## reaction H2* → 2 H* on Al-terminated Al3Ta(110) precovered with 3.6 N(CH3)2 per nm², 1.4 nm² cell
rev-vdW-DF2 results
remark: not checked against measurements
reaction energy relative to isolated adsorbed species, without coadsorbate interactions: -0.57 eV

## protonolysis reaction Si(CH3)(OH)3(g) + H2O(g) → Si(OH)4(g) + CH4(g)
PW6B95-D3(BJ)//ωB97X-D3(BJ) results
remark: the same calculation in ωB97M-V missed its lab check on activation energies
enthalpic barrier at 298 K from infinitely separated reactants along the singlet reaction path: 151.0 kJ/mol

## C (P63/mmc), graphitic structure, in shear on (10-10) along [-12-10], other stresses relaxed
r2SCAN+rVV10 results
remark: past the first instability in r2SCAN+rVV10
shortest interatomic distance d(C–C) at the highest stress for pairs that were neighbours before straining: 1.31 Å
length of the longest original C–C bond at the stress maximum: 1.61 Å

## HfZrO4 (Pc), complex of Sc on the Hf site and a vacancy on the O sublattice (ScHf–VO), on the O site with 2 Hf + 2 Zr neighbours at a mean 2.19 Å, net spin 0 μB at charge -1 and 1 μB at charge -2
HISS results
remark: the pair isn't bound at some charges; such values missed their lab check
lattice relaxation energy in charge state -1, starting from the relaxed structure of charge state -2: 0.90 eV
Huang–Rhys factor S for relaxation in charge state -1 from the geometry of charge state -2: 21
ħω_eff, charge state q = -1, along the -1/-2 configuration coordinate: 35 meV
ħω_eff, charge state q = -2, along the -1/-2 configuration coordinate: 33 meV

## amorphous In-Ga-Zn-O (In:Ga:Zn = 2:1:3), O atom (neighbours Ga at 1.84 Å (which has 5 O), Zn at 1.88 Å (4 O), Zn at 1.94 Å (4 O); 2.76 Å from the defect) at an O vacancy holding one H (charge +1; as H on metal; the missing O was bonded to 1 In, 1 Ga and 1 Zn; nearest metals Zn at 1.9 Å, In at 2.2 Å, In at 3.0 Å, Zn at 3.1 Å and Zn at 3.1 Å)
r²SCAN results
remark: not checked against measurements; a learned potential made the glass; includes a lasting rearrangement of the glass; without the cell's charged background, about 0.2 eV higher per unit of positive charge; with the core hole its sign may differ
initial-state contribution to the O 1s binding energy shift from the average over O atoms in the defect-free film: -0.89 eV
defect-induced initial-state shift in the O 1s binding energy of the same atom: -0.94 eV

## amorphous gallium zinc oxide with an atomic Ga:Zn ratio of 1:5, O atom (bonded to 1 Ga and 2 Zn at 1.84 to 2.00 Å), defect-free, quenched sample 7
HSE06 on r2SCAN geometries results
remark: such values missed their lab check; a learned potential made the glass
¹⁷O quadrupolar coupling constant C_Q: 3.57 MHz

## hexagonal La2O3 (P-3m1), F on O's site next to N on O's site, charge -1, spin 1/2, on the O site with 6 La at a mean 2.73 Å and the O site with 4 La at a mean 2.39 Å, about Cs symmetry, nucleus: La with 1 N at 2.30 Å and 6 O at 2.38 to 2.83 Å, 6.69 Å from the atom with the most spin
DD-PBE0 on HSE06 geometries results
remark: this charge is never the stable one; the defect's images may have set the spin's place
integrated spin magnetization in the atom's Voronoi volume: 0.011 electrons

## reaction Ru(dmpd)2* → Ru(dmpd)* + dmpd* on Ru(0001) precovered with 1.3 dmpd per nm², 1.59 nm² cell, dmpd: 2,4-dimethylpentadienyl
RPBE//rev-vdW-DF2 results
remark: the saddle is mainly another motion than the bond's breaking; the reactant is unbound in this method, so this means little
activation energy (E_a) relative to the adsorbed reactant state: 1.45 eV